DFT results

Task: estimate the hybrid DFT (HSE06) result for a substitutional Pt dopant (Pt_Ge) in diamond-cubic Ge (Fd-3m, no. 227) (at the measured lattice, charge -1, spin 1/2, about Cs symmetry, nucleus: Ge with 4 Ge at 2.44 to 2.46 Å, 3.87 Å from the atom with the most spin, mean of 2 alike) (remark: sensitive to the k-mesh; rough, as it's sensitive to the k-mesh; the isotropic part lacks core polarization).
Answer: isotropic ⁷³Ge hyperfine coupling a -13.1 MHz and axial ⁷³Ge hyperfine coupling b (A∥ = a + 2b) -1.12 MHz